hydrogenated amorphous silicon carbonitride (SiCN:H) with 39% H (modelled as Si36N22C28H54), reaction Si-N + H2 → Si-H + H-N of one molecule with one Si-N bond, mean over 3 typical bonds by rev-vdW-DF2 on r2SCAN+rVV10 geometries (remark: barely checked against measurements; the glass is a bond-switching model; probably about 0.2 eV too low, to judge by coupled cluster on molecules; at some sites a higher saddle may lie on the way) => E(TS) − E(free molecule) − E(empty glass) 2.31 eV, barrier height from the molecule's lowest-energy configuration adjacent to the bond 2.38 eV
anatase TiO2 with 1 Pb for Ti and 1 O vacancy in 8 formula units, lowest arrangement found, stress-free, space group Cm, the ideal anatase cell's axes a ≤ b, single domain at 0 K and fixed strain by DFT (LDA) (remark: the same calculation in r2SCAN+rVV10 missed its lab check; the anatase cell is partly reconstructed) => differential permittivity along a averaged over fields from −1 to +1 MV/cm 33.3, induced polarization along the a axis at E = 1 MV/cm 2.86 μC/cm2, energy storage density at 1 MV/cm along the a axis 1.42 J/cm³
La2O3 (0001) (hexagonal, hydroxylated, 10.0 OH/nm²), reaction O-H* + Hf(NEtMe)4 → O-Hf(NEtMe)3* + HNEtMe (first ligand exchange), lateral cell area of 1.20 nm² by transition-state theory on ωB97M-V//r2SCAN+rVV10 (remark: r2SCAN+rVV10 missed its lab check on barriers; crowded by its periodic images) => base-10 logarithm of the rate constant (s⁻¹) at 100 °C, with the adsorbed state as the initial state 8.7, base-10 logarithm of the rate constant (s⁻¹) at 200 °C, with the adsorbed state as the initial state 9.6, base-10 logarithm of the rate constant (s⁻¹) at 300 °C, with the adsorbed state as the initial state 10.2, base-10 logarithm of the rate constant (s⁻¹) at 400 °C, with the adsorbed state as the initial state 10.6
Σ43 (335)[1-10] symmetric tilt grain boundary in diamond-cubic C by DFT-r2SCAN => minimum C-C separation 1.47 Å
NH3 adsorbed on the hydroxylated (1-102) surface of α-Al2O3 carrying 4.1 terminal and 4.1 bridging OH per nm², intact molecule, surface coverage 0.82 nm^-2 by r2SCAN+rVV10 (remark: not checked against measurements) => adsorption energy, defined as E(adsorbate/surface) − E(surface) − E(free adsorbate) -1.99 eV
ordered Hf0.5Zr0.5O2 [Pc, No. 7], Ta on the Hf site (TaHf), alloy with ordered site occupancies, energetically preferred defect structure taken separately for each charge by DFT-r2SCAN (remark: not checked against measurements) => (0/+) charge transition level above the VBM 3.94 eV, ∂(ε(+1/0) − E_VBM)/∂P 11 meV/GPa, pressure coefficient of E_C − ε(+1/0) 2 meV/GPa
monoclinic HfO2(001) on amorphous SiO2, Hf atom (bonded to 7 O at 2.04 to 2.26 Å; 6.3 Å into the monoclinic HfO2 from the interface) in a stack by DFT-HSE06 (remark: one small model of the interface) => ground-state intrinsic atomic orbital charge q_IAO of Hf 1.55 e
α-cristobalite SiO2(101) with 4.9 single Si-OH groups per nm², reaction O-SiH2I* + NH3 → O-SiH2(NH2)* + HI (co-reactant's ligand exchange; following O-H* + SiH2I2 → O-SiH2I* + HI; the grafted Si is bonded to one O of the surface), lateral cell area of 1.63 nm² by ωB97M-V//r2SCAN+rVV10 (remark: r2SCAN+rVV10 missed its lab check on barriers; a lower path may exist; the saddle covers only part of the step) => activation barrier from the adsorbed state 0.60 eV, transition state energy with respect to the isolated reactants -0.05 eV, reverse activation barrier with an intermediate as starting state 0.51 eV, effective energy barrier including the desorption step (largest climb from any state to any later state) 0.69 eV
amorphous Si42C10O64 cell representing H-free SiOC with 9 at.% C, one Ar atom, most stable site in a single supercell, center 3.45 Å from the nearest unperturbed host atom, shortest guest–host distance d(Ar–O) = 3.45 Å by rev-vdW-DF2 on r2SCAN+rVV10 geometries (remark: not checked against measurements; the glass is a bond-switching model) => ΔE_sol (free gas → dissolved state, negative if exothermic) -0.28 eV
yttrium-doped tetragonal ZrO2 (space group P42/nmc) with Y on 6.25% of its cation sites and compensating vacancies on 1.56% of its O sites, epitaxial constraint: polar phase (111), biaxial strain -3%, orientation of lowest energy for this phase, 1 SQS, Zr30Y2O63 by r2SCAN+rVV10 (remark: the tetragonal cell is distorted, and is tetragonal only on average) => average AIM (Bader) charge of Y 2.26 e, average AIM (Bader) charge of Zr 2.69 e, average AIM (Bader) charge of O -1.35 e
wurtzite ZnO, Ag on the Zn site (AgZn), charge 0, spin 1/2, about C3v symmetry, nucleus: O with 3 Zn at 2.00 Å and 1 Ag at 2.08 Å, 2.08 Å from the atom with the most spin by DD-PBE0 on HSE06 geometries => ¹⁷O hyperfine coupling (A_xx + A_yy + A_zz)/3 -55.6 MHz, axial component of the ¹⁷O hyperfine tensor, (A∥ − A_iso)/2 -51.2 MHz, ¹⁷O quadrupole coupling constant -5.58 MHz, site spin magnetisation (Voronoi-cell integration) 0.312 electrons
single Cu adatom on a (1×1) Cu monolayer on Rh(111) by transition-state theory on r2SCAN+rVV10 with PBEsol's prefactor (remark: not checked against measurements; the slab's magnetism may be an artefact; the added element's arrangement is assumed) => site-to-site jump frequency per path along the easiest direction at 25 °C 1e+11 s⁻¹